Simulation summary

We ran DFT-r2SCAN on an O atom (bonded to 1 In and 2 Ga; 3.42 Å from the defect) at an O vacancy (charge 0; the missing O was bonded to 2 In and 1 Ga; nearest metals In at 1.8 Å, In at 2.3 Å, Ga at 3.0 Å, Ga at 3.1 Å and Ga at 3.3 Å) in amorphous indium gallium oxide with an atomic In:Ga ratio of 1:1 (remark: such values missed their lab check; a learned potential made the glass) and found that its ¹⁷O QCC (C_Q) is 4.50 MHz and its asymmetry ηQ of the quadrupole coupling tensor is 0.60.

We ran LAK on r2SCAN geometries on an O atom (bonded to 1 In and 2 Ga; 2.29 Å from the defect) at interstitial H (charge +1; as a hydroxyl; nearest metals Ga at 2.3 Å, In at 2.5 Å, Ga at 2.5 Å, Zn at 2.6 Å and Ga at 2.7 Å) in amorphous InGaZnO4 (cooled at 270 K/ps) (remark: such values missed their lab check; a learned potential made the glass) and found that its ¹⁷O QCC (C_Q) is 5.43 MHz.

When an O atom (bonded to 1 Ga and 2 Zn; 3.58 Å from the defect) at interstitial H (charge -1; as a hydroxyl; nearest metals Ga at 2.5 Å, Zn at 2.5 Å, Ga at 2.6 Å, In at 3.0 Å and Zn at 3.4 Å) in amorphous In-Ga-Zn-O (In:Ga:Zn = 1:3:2) is calculated with HSE06 on r2SCAN geometries (remark: such values missed their lab check; a learned potential made the glass; metals trap two of the electrons, and in HSE06 such forms are almost never as stable as charge +1), the ¹⁷O QCC (C_Q) is 5.36 MHz.

We ran HSE06 on r2SCAN geometries on an O atom (bonded to 2 In and 2 Zn at 2.02 to 2.22 Å) in amorphous In-Ga-Zn-O (In:Ga:Zn = 2:1:3) (defect-free, melt-quenched sample 1) (remark: such values missed their lab check; a learned potential made the glass) and found that its ¹⁷O QCC (C_Q) is 3.21 MHz.

When an O atom (bonded to 4 Ga; 3.33 Å from the defect) at an O vacancy (charge 0; the missing O was bonded to 3 Ga; nearest metals Ga at 1.3 Å, Ga at 1.7 Å, Ga at 2.4 Å, Ga at 3.3 Å and Ga at 3.7 Å) in amorphous form of Ga2O3 is calculated with DFT-r2SCAN (remark: such values missed their lab check; a learned potential made the glass), the ¹⁷O QCC (C_Q) is 2.31 MHz and the asymmetry ηQ of the quadrupole coupling tensor is 0.81.

When an O atom (bonded to 3 In at 2.06 to 2.14 Å) in amorphous indium zinc oxide with an atomic In:Zn ratio of 1:1 (defect-free, melt-quenched sample 2) is calculated with DFT-r2SCAN (remark: such values missed their lab check; a learned potential made the glass), the ¹⁷O QCC (C_Q) is 4.87 MHz and the asymmetry ηQ of the quadrupole coupling tensor is 0.56.

When an O atom (bonded to 2 In, 1 Ga and 1 Zn; 3.35 Å from the defect) at an O vacancy (charge 0; the missing O was bonded to 2 In and 2 Zn; nearest metals Zn at 1.7 Å, In at 1.7 Å, In at 2.3 Å, Zn at 3.0 Å and Ga at 3.5 Å) in amorphous In-Ga-Zn-O (In:Ga:Zn = 1:1:2) is calculated with DFT-r2SCAN (remark: such values missed their lab check; a learned potential made the glass; the structure isn't a minimum in HSE06), the ¹⁷O QCC (C_Q) is -1.72 MHz and the asymmetry ηQ of the quadrupole coupling tensor is 0.48.

When an O atom (bonded to 4 In at 2.09 to 2.45 Å) in amorphous In-Ga-Zn-O (In:Ga:Zn = 10:1:1) (defect-free, melt-quenched sample 2) is calculated with LAK on r2SCAN geometries (remark: such values missed their lab check; a learned potential made the glass), the ¹⁷O QCC (C_Q) is -1.32 MHz.

We ran DFT-r2SCAN on an O atom (neighbours Ga at 1.79 Å (which has 4 O), Zn at 1.93 Å (4 O), Zn at 1.94 Å (4 O); 3.59 Å from the defect) at an O vacancy (charge +2; the missing O was bonded to 1 In, 1 Ga and 2 Zn; nearest metals Ga at 2.0 Å, Zn at 2.1 Å, Zn at 2.6 Å, In at 2.7 Å and Zn at 3.2 Å) in amorphous In-Ga-Zn-O (In:Ga:Zn = 1:1:4) (remark: such values missed their lab check; a learned potential made the glass; includes a lasting rearrangement of the glass) and found that its ¹⁷O QCC (C_Q) is 4.96 MHz and its asymmetry ηQ of the quadrupole coupling tensor is 0.58.

When an O atom (bonded to 2 In and 1 Ga; 3.64 Å from the defect) at interstitial H (charge -1; as H on metal; nearest metals In at 1.9 Å, In at 2.0 Å, In at 3.2 Å, In at 3.4 Å and In at 3.5 Å) in amorphous In-Ga oxide (In:Ga = 3:1) is calculated with LAK on r2SCAN geometries (remark: such values missed their lab check; a learned potential made the glass; usually not the lowest form at this charge), the ¹⁷O QCC (C_Q) is 5.05 MHz.

We ran r2SCAN with semicore states on an O atom (bonded to 4 In at 2.13 to 2.37 Å) in amorphous form of In2O3 (defect-free, melt-quenched sample 2) (remark: such values missed their lab check; a learned potential made the glass) and found that its ¹⁷O QCC (C_Q) is 1.11 MHz.

We ran LAK on r2SCAN geometries on an O atom (bonded to 2 In and 1 Ga; 3.93 Å from the defect) at interstitial H (charge -1; as a hydroxyl; nearest metals In at 2.7 Å, In at 2.8 Å, In at 2.9 Å, Ga at 2.9 Å and Ga at 2.9 Å) in amorphous In-Ga-Zn-O (In:Ga:Zn = 2:1:1) (remark: such values missed their lab check; a learned potential made the glass; metals trap two of the electrons, and in HSE06 such forms are almost never as stable as charge +1; includes a lasting rearrangement of the glass) and found that its ¹⁷O QCC (C_Q) is 3.31 MHz.

When an O atom (bonded to 2 Ga and 1 Zn at 1.81 to 1.96 Å) in amorphous gallium zinc oxide with an atomic Ga:Zn ratio of 1:1 (defect-free, melt-quenched sample 2) is calculated with LAK on r2SCAN geometries (remark: such values missed their lab check; a learned potential made the glass), the ¹⁷O QCC (C_Q) is 4.68 MHz.

We ran HSE06 on r2SCAN geometries on an O atom (bonded to 2 In and 2 Zn; 3.48 Å from the defect) at an O vacancy holding one H (charge +1; as H on metal; the missing O was bonded to 3 In; nearest metals In at 2.0 Å, In at 2.5 Å, Zn at 2.8 Å, In at 2.9 Å and In at 3.3 Å) in amorphous In-Ga-Zn oxide (In:Ga:Zn = 4:2:3) (remark: such values missed their lab check; a learned potential made the glass) and found that its ¹⁷O QCC (C_Q) is 2.24 MHz.

We ran LAK on r2SCAN geometries on an O atom (bonded to 3 Ga; 2.54 Å from the defect) at interstitial H (charge +1; as a hydroxyl; nearest metals Ga at 2.3 Å, Ga at 2.4 Å, Ga at 2.5 Å, Ga at 2.5 Å and Ga at 3.1 Å) in amorphous gallium zinc oxide with an atomic Ga:Zn ratio of 5:1 (remark: such values missed their lab check; a learned potential made the glass) and found that its ¹⁷O QCC (C_Q) is 5.29 MHz.

When an O atom (bonded to 2 In and 1 Zn; to 3 In and 1 Zn without the defect; 2.76 Å from the defect) at an O vacancy holding one H (charge -1; as H on metal; the missing O was bonded to 1 In, 1 Ga and 1 Zn; nearest metals In at 1.7 Å, In at 2.0 Å, In at 2.3 Å, Zn at 2.3 Å and Zn at 3.7 Å) in amorphous In-Ga-Zn oxide (In:Ga:Zn = 5:1:6) is calculated with DFT-r2SCAN (remark: such values missed their lab check; a learned potential made the glass; the structure isn't a minimum in HSE06; metals trap two of the electrons, and in HSE06 such forms are almost never as stable as charge +1), the ¹⁷O QCC (C_Q) is 4.46 MHz and the asymmetry ηQ of the quadrupole coupling tensor is 0.77.

We ran LAK on r2SCAN geometries on an O atom (bonded to 2 In and 1 Ga; 2.83 Å from the defect) at an O vacancy (charge 0; the missing O was bonded to 1 In, 1 Ga and 2 Zn; nearest metals In at 1.4 Å, Zn at 1.8 Å, Zn at 2.6 Å, Ga at 3.0 Å and Ga at 3.6 Å) in amorphous In-Ga-Zn oxide (In:Ga:Zn = 3:1:2) (remark: such values missed their lab check; a learned potential made the glass) and found that its ¹⁷O QCC (C_Q) is 3.78 MHz.

When an O atom (neighbours Zn at 1.94 Å (which has 4 O), In at 2.04 Å (5 O), In at 2.11 Å (6 O); 2.64 Å from the defect) at interstitial H (charge -1; as H on metal; nearest metals Ga at 1.6 Å, Ga at 2.9 Å, Ga at 3.1 Å, In at 3.2 Å and In at 3.2 Å) in amorphous In-Ga-Zn-O (In:Ga:Zn = 1:4:1) is calculated with LAK on r2SCAN geometries (remark: such values missed their lab check; a learned potential made the glass; usually not the lowest form at this charge; includes a lasting rearrangement of the glass), the ¹⁷O QCC (C_Q) is 4.93 MHz and the asymmetry ηQ of the quadrupole coupling tensor is 0.21.

When an O atom (bonded to 2 In and 2 Ga; 3.96 Å from the defect) at interstitial H (charge -1; as H on metal; nearest metals Ga at 1.7 Å, Zn at 1.8 Å, Zn at 2.7 Å, Ga at 3.0 Å and Ga at 3.1 Å) in amorphous In-Ga-Zn-O (In:Ga:Zn = 2:2:1) is calculated with LAK on r2SCAN geometries (remark: such values missed their lab check; a learned potential made the glass; usually not the lowest form at this charge), the ¹⁷O QCC (C_Q) is -2.24 MHz.

When an O atom (bonded to 5 Zn; to 4 Zn without the defect; 3.75 Å from the defect) at interstitial H (charge -1; as a hydroxyl; nearest metals Zn at 2.2 Å, Zn at 2.4 Å, Zn at 2.4 Å, Zn at 2.4 Å and Zn at 2.4 Å) in amorphous indium zinc oxide with an atomic In:Zn ratio of 1:3 is calculated with DFT-r2SCAN (remark: such values missed their lab check; a learned potential made the glass; it may ionize in a larger cell; metals trap two of the electrons, and in HSE06 such forms are almost never as stable as charge +1), the ¹⁷O QCC (C_Q) is 2.63 MHz and the asymmetry ηQ of the quadrupole coupling tensor is 0.58.

When an O atom (bonded to 3 Ga; 3.47 Å from the defect) at an O vacancy (charge +2; the missing O was bonded to 3 Ga; nearest metals Ga at 1.7 Å, Ga at 2.1 Å, Ga at 2.2 Å, Ga at 2.4 Å and Ga at 3.2 Å) in amorphous indium gallium oxide with an atomic In:Ga ratio of 1:5 is calculated with LAK on r2SCAN geometries (remark: such values missed their lab check; a learned potential made the glass), the ¹⁷O QCC (C_Q) is 4.51 MHz.

We ran DFT-r2SCAN on an O atom (bonded to 1 In, 1 Ga and 1 Zn; 2.86 Å from the defect) at an O vacancy (charge 0; the missing O was bonded to 3 Ga; nearest metals Ga at 1.6 Å, Ga at 1.8 Å, Ga at 2.4 Å, Zn at 2.7 Å and Ga at 3.5 Å) in amorphous In-Ga-Zn-O (In:Ga:Zn = 1:2:1) (remark: such values missed their lab check; a learned potential made the glass) and found that its ¹⁷O QCC (C_Q) is 5.81 MHz and its asymmetry ηQ of the quadrupole coupling tensor is 0.16.